Calculated properties

Q: What does r2SCAN give for Cl at the (11-22)[1-100] symmetric tilt grain boundary in hcp Ru (one solute atom per 0.95 nm²) (remark: only its sign was checked against measurements; the host has moments that may be an artifact)?
A: The free-surface minus interface segregation energy per solute atom (Rice-Wang, negative = embrittling), with the solute at its as-cleaved surface site is -4.89 eV and the change in ideal work of separation per area, solute remaining where cleavage leaves it is -0.83 J/m^2.

Q: What does PBEsol give for As replacing Si at the (011) twin boundary in C54-phase TiSi2 (one solute atom per 1.13 nm², with a the shortest axis and c the longest) (remark: not checked against measurements)?
A: The free-surface minus interface segregation energy per solute atom (Rice-Wang, negative = embrittling), with the solute at its as-cleaved surface site is -0.75 eV.

Q: What does PBEsol give for Si_Rh at the Σ5 (310)[001] STGB of CsCl-type RhAl (one solute atom per 0.84 nm²) (remark: not checked against measurements)?
A: The free-surface minus interface segregation energy per solute atom (Rice-Wang, negative = embrittling), with the most stable site on either fracture surface is -1.06 eV.

Task: estimate the RPBE result for Zn substituting for Al at the Σ3 (112)[1-10] symmetric tilt grain boundary in CsCl-type NiAl (one solute atom per 0.80 nm²) (remark: not checked against measurements).
Answer: free-surface minus interface segregation energy per solute atom (Rice-Wang, negative = embrittling), with the most stable site on either fracture surface -0.26 eV

Q: What does PBEsol give for Mo-for-Si substitution at the (110) twin interface in MnP-type NiSi (one solute atom per 0.68 nm²) (remark: not checked against measurements; the fracture surfaces are metastable)?
A: The free-surface minus interface segregation energy per solute atom (Rice-Wang, negative = embrittling), with the solute at its as-cleaved surface site is 0.27 eV.

Task: estimate the PBEsol result for Al substituting for Si at the coincidence interface of C54 TiSi2(001) with Ru(0001) (one solute atom per 0.79 nm², matched at 1:3 surface cells, rotated by 29.9°, Ru strained by 2% and 1.4%, with a the shortest axis and c the longest) (remark: the same calculation in r2SCAN missed its lab check; an idealized interface, with no sites tried inside the Ru; the conductor would break within itself first).
Answer: change in ideal work of separation per segregant atom, Rice-Wang thermodynamic model, segregant on the TiSi2 fracture surface (negative if embrittling) -0.49 eV

Task: estimate the RPBE result for ruthenium at the Σ19 (116)[1-10] symmetric tilt boundary of body-centered cubic Mo (one solute atom per 0.61 nm²) (remark: only its sign in r2SCAN was checked against measurements).
Answer: free-surface minus interface segregation energy per solute atom (Rice-Wang, negative = embrittling), with the solute at its as-cleaved surface site 0.04 eV

Q: What does RPBE give for O (interstitial) at the Al3Sc/TiN coincidence interface ((111)∥(111), Ti-terminated TiN) (one solute atom per 0.87 nm², matched at 1:4 surface cells, rotated by 0°, TiN strained by -3.4% and -3.4%) (remark: the same calculation in r2SCAN missed its lab check; an idealized interface, with no sites tried inside the TiN; the conductor would break within itself first)?
A: The change in ideal work of separation per segregant atom, Rice-Wang thermodynamic model, segregant on the TiN fracture surface (negative if embrittling) is -2.04 eV.

Task: estimate the PBEsol result for rhenium at the coincidence-lattice interface between Mo(110) and bcc Ta(110) (one solute atom per 0.63 nm², matched at 9:8 surface cells, rotated by 19.5°, Ta strained by 1.1% and 1.1%) (remark: the same calculation in r2SCAN missed its lab check; an idealized interface, with no sites tried inside the Ta; an atom of the conductor has entered the other material).
Answer: ΔW_sep per solute atom (Rice-Wang), solute on the Mo fracture surface, negative for embrittlement 0.27 eV

Task: estimate the PBEsol result for Si substituting for Al at the coincidence interface of Al-terminated θ-CuAl2(001) with TiN(001) (one solute atom per 0.72 nm², matched at 1:4 surface cells, rotated by 0°, TiN strained by 0.3% and 0.3%) (remark: the same calculation in r2SCAN missed its lab check; an idealized interface, with no sites tried inside the TiN).
Answer: change in ideal work of separation per segregant atom, Rice-Wang thermodynamic model, segregant on the CuAl2 fracture surface (negative if embrittling) -0.32 eV

Task: estimate the r2SCAN result for Cl substituting for Si at the coincidence interface of Si-terminated CoSi2(111) with bcc Ta(110) (one solute atom per 1.22 nm², matched at 5:8 surface cells, rotated by 24.7°, Ta strained by 0.5% and -1.5%) (remark: this method missed its lab check; an idealized interface, with no sites tried inside the Ta; the conductor would break within itself first).
Answer: ΔW_sep per solute atom (Rice-Wang), solute on the Ta fracture surface, negative for embrittlement -3.88 eV and change in the Griffith work of interfacial separation due to the solute (solute on the Ta fracture surface) -0.51 J/m^2

Q: What does PBEsol give for Ti dopant at the fcc-Cu Σ17[001](410) STGB (one solute atom per 0.79 nm²) (remark: only its sign in r2SCAN was checked against measurements)?
A: The free-surface minus interface segregation energy per solute atom (Rice-Wang, negative = embrittling), with the solute at its as-cleaved surface site is 1.08 eV.

Q: What does RPBE give for Zr at the Cu(111)/TaN(0001) coincidence interface with N-terminated WC-type TaN (one solute atom per 0.66 nm², matched at 4:3 surface cells, rotated by 30°, TaN strained by -0.6% and -0.6%) (remark: the same calculation in r2SCAN missed its lab check; an idealized interface, with no sites tried inside the TaN; the two sides sheared, so it depends on the coverage; the fracture surfaces are metastable)?
A: The ΔW_sep per solute atom (Rice-Wang), solute on the Cu fracture surface, negative for embrittlement is 3.08 eV.

Task: estimate the r2SCAN result for Sb on the Si site at the coincidence interface between B20 CoSi(001) and Ti-terminated TiN(111) (one solute atom per 1.15 nm², matched at 6:15 surface cells, rotated by 0°, TiN strained by 1.5% and -2.4%) (remark: this method missed its lab check; an idealized interface, with no sites tried inside the TiN; the host has moments that may be an artifact; the interface was relaxed in a higher electronic state; the conductor would break within itself first).
Answer: change in ideal work of separation per segregant atom, Rice-Wang thermodynamic model, segregant on the CoSi fracture surface (negative if embrittling) -1.69 eV and solute-induced change in the work of separation per unit area, with the solute left on the CoSi fracture surface -0.24 J/m^2

Task: estimate the RPBE result for interstitial F at the Σ9 (221)[1-10] symmetric tilt grain boundary in CsCl-type RuAl (one solute atom per 0.80 nm²) (remark: not checked against measurements).
Answer: free-surface minus interface segregation energy per solute atom (Rice-Wang, negative = embrittling), with the solute at its as-cleaved surface site -2.34 eV

Task: estimate the r2SCAN result for fcc Ir symmetric tilt Σ5 (210)/[001] GB with Sc solute (one solute atom per 0.83 nm²) (remark: only its sign was checked against measurements; the fracture surfaces are metastable).
Answer: free-surface minus interface segregation energy per solute atom (Rice-Wang, negative = embrittling), with the most stable site on either fracture surface -0.65 eV and Δ(2γ_int), solute at its most stable site on either fracture surface -0.13 J/m^2

Task: estimate the RPBE result for H_i at the RuAl(110)/Ti(0001) CSL interface (one solute atom per 1.26 nm², matched at 10:18 surface cells, rotated by 5.3°, Ti strained by -2.2% and -4.2%) (remark: the same calculation in r2SCAN missed its lab check; an idealized interface, with no sites tried inside the Ti; the conductor would break within itself first).
Answer: change in ideal work of separation per segregant atom, Rice-Wang thermodynamic model, segregant on the RuAl fracture surface (negative if embrittling) -0.28 eV

Q: What does r2SCAN give for interstitial H at the coincidence interface of Al3Sc(111) with Si-terminated 3C-SiC(111) (one solute atom per 1.16 nm², matched at 4:13 surface cells, rotated by 13.9°, SiC strained by 4.1% and 4.1%) (remark: this method missed its lab check; an idealized interface, with no sites tried inside the SiC; the conductor would break within itself first)?
A: The change in ideal work of separation per segregant atom, Rice-Wang thermodynamic model, segregant on the Al3Sc fracture surface (negative if embrittling) is -0.28 eV and the solute-induced change in the work of separation per unit area, with the solute left on the Al3Sc fracture surface is -0.04 J/m^2.

Task: estimate the r2SCAN result for S-for-Si substitution at the fluorite CoSi2 Σ3 (112)[1-10] STGB (one solute atom per 1.04 nm²) (remark: not checked against measurements; may not be fully relaxed; the fracture surfaces are metastable).
Answer: free-surface minus interface segregation energy per solute atom (Rice-Wang, negative = embrittling), with the solute at its as-cleaved surface site -1.49 eV, change in ideal work of separation per area, solute remaining where cleavage leaves it -0.23 J/m^2 and surface segregation energy from a substitutional site in bulk CoSi2, solute left at its as-cleaved site (negative if bound) -1.72 eV

Task: estimate the RPBE result for P replacing Al at the (112)[1-10] STGB in θ-CuAl2 (one solute atom per 0.83 nm²) (remark: not checked against measurements; the fracture surfaces are metastable).
Answer: free-surface minus interface segregation energy per solute atom (Rice-Wang, negative = embrittling), with the solute at its as-cleaved surface site -1.12 eV

Q: What does rev-vdW-DF2 give for C solute at the Ir(111)∥BLG coincidence-lattice interface (one solute atom per 0.83 nm², matched at 13:16 surface cells, rotated by 13.9°, graphene strained by -0.5% and -0.5%) (remark: the same calculation in r2SCAN missed its lab check; an idealized interface, with no sites tried inside the graphene)?
A: The ΔW_sep per solute atom (Rice-Wang), solute on the Ir fracture surface, negative for embrittlement is -0.12 eV.

Q: What does r2SCAN give for C at the Rh Σ3 (112)[1-10] symmetric tilt GB (fcc) (one solute atom per 0.71 nm²) (remark: only its sign was checked against measurements)?
A: The free-surface minus interface segregation energy per solute atom (Rice-Wang, negative = embrittling), with the most stable site on either fracture surface is -0.70 eV and the Δ(2γ_int), solute at its most stable site on either fracture surface is -0.16 J/m^2.

Task: estimate the RPBE result for Ru at the Cu(111)/Ti(0001) coincidence interface (one solute atom per 0.66 nm², matched at 4:3 surface cells, rotated by 30°, Ti strained by -0.6% and -0.6%) (remark: the same calculation in r2SCAN missed its lab check; an idealized interface, with no sites tried inside the Ti; the conductor would break within itself first).
Answer: ΔW_sep per solute atom (Rice-Wang), solute on the Cu fracture surface, negative for embrittlement 1.22 eV

Q: What does RPBE give for Sb substituting for Si at the coincidence interface of Si-terminated CoSi2(111) with Si-terminated 3C-SiC(111) (one solute atom per 1.10 nm², matched at 9:13 surface cells, rotated by 13.9°, SiC strained by 1.5% and 1.5%) (remark: the same calculation in r2SCAN missed its lab check; an idealized interface, with no sites tried inside the SiC; includes a transfer of charge that parted faces wouldn't have)?
A: The change in ideal work of separation per segregant atom, Rice-Wang thermodynamic model, segregant on the SiC fracture surface (negative if embrittling) is -2.20 eV.

Q: What does RPBE give for Si occupying Ru sites at the coincidence-lattice interface of RuAl(110) against Ti-terminated TiN(111) (one solute atom per 1.64 nm², matched at 13:21 surface cells, rotated by 11.3°, TiN strained by 1.7% and -1.2%) (remark: the same calculation in r2SCAN missed its lab check; an idealized interface, with no sites tried inside the TiN; the conductor would break within itself first)?
A: The change in ideal work of separation per segregant atom, Rice-Wang thermodynamic model, segregant on the TiN fracture surface (negative if embrittling) is -0.07 eV.

Q: What does r2SCAN give for interstitial O at the coincidence interface of tetragonal MoSi2(110) with Ru(0001) (one solute atom per 1.24 nm², matched at 7:19 surface cells, rotated by 4.2°, Ru strained by 1.6% and 1.3%) (remark: this method missed its lab check; an idealized interface, with no sites tried inside the Ru; the conductor would break within itself first)?
A: The change in ideal work of separation per segregant atom, Rice-Wang thermodynamic model, segregant on the MoSi2 fracture surface (negative if embrittling) is -3.12 eV and the solute-induced change in the work of separation per unit area, with the solute left on the MoSi2 fracture surface is -0.40 J/m^2.

Q: What does r2SCAN give for cobalt at the coincidence-lattice interface between Ru(0001) and the Si-terminated (111) face of cubic 3C-SiC (one solute atom per 0.76 nm², matched at 4:3 surface cells, rotated by 30°, SiC strained by 1.4% and 1.4%) (remark: this method missed its lab check; an idealized interface, with no sites tried inside the SiC; includes a transfer of charge that parted faces wouldn't have)?
A: The change in ideal work of separation per segregant atom, Rice-Wang thermodynamic model, segregant on the SiC fracture surface (negative if embrittling) is 0.30 eV and the solute-induced change in the work of separation per unit area, with the solute left on the SiC fracture surface is 0.06 J/m^2.

Q: What does RPBE give for Cl substituting for W at the coincidence interface of tetragonal WSi2(110) with Ti-terminated TiN(111) (one solute atom per 0.71 nm², matched at 4:9 surface cells, rotated by 0.2°, TiN strained by 1.2% and 0.4%) (remark: the same calculation in r2SCAN missed its lab check; an idealized interface, with no sites tried inside the TiN; the conductor would break within itself first)?
A: The change in ideal work of separation per segregant atom, Rice-Wang thermodynamic model, segregant on the TiN fracture surface (negative if embrittling) is -5.08 eV.

Task: estimate the PBEsol result for interstitial N at the coincidence interface of tetragonal MoSi2(110) with N-terminated TiN(111) (one solute atom per 0.71 nm², matched at 4:9 surface cells, rotated by 0.1°, TiN strained by 0.9% and 0.6%) (remark: the same calculation in r2SCAN missed its lab check; an idealized interface, with no sites tried inside the TiN; the fracture surfaces are metastable).
Answer: change in ideal work of separation per segregant atom, Rice-Wang thermodynamic model, segregant on the MoSi2 fracture surface (negative if embrittling) -1.57 eV

Q: What does r2SCAN give for an F atom in an interstitial site at the Σ11 (113) symmetric tilt grain boundary with tilt axis [1-10] in fluorite NiSi2 (one solute atom per 0.72 nm²) (remark: not checked against measurements)?
A: The free-surface minus interface segregation energy per solute atom (Rice-Wang, negative = embrittling), with the most stable site on either fracture surface is -1.14 eV, the Δ(2γ_int), solute at its most stable site on either fracture surface is -0.25 J/m^2 and the fracture-surface segregation energy, lowest over the sites of both surfaces, relative to interstitial solute in bulk NiSi2 (negative = attractive) is -3.48 eV.

Q: What does PBEsol give for interfacial H in the Ir(111)/N-TiN(111) coincidence interface (N-terminated TiN) (one solute atom per 1.02 nm², matched at 16:13 surface cells, rotated by 13.9°, TiN strained by 0.8% and 0.8%) (remark: the same calculation in r2SCAN missed its lab check; an idealized interface, with no sites tried inside the TiN)?
A: The change in ideal work of separation per segregant atom, Rice-Wang thermodynamic model, segregant on the TiN fracture surface (negative if embrittling) is -1.19 eV.

Task: estimate the RPBE result for Si-site S at the symmetric tilt grain boundary with (103) boundary plane and [010] tilt axis in C11b WSi2 (one solute atom per 1.00 nm²) (remark: not checked against measurements).
Answer: free-surface minus interface segregation energy per solute atom (Rice-Wang, negative = embrittling), with the most stable site on either fracture surface -2.76 eV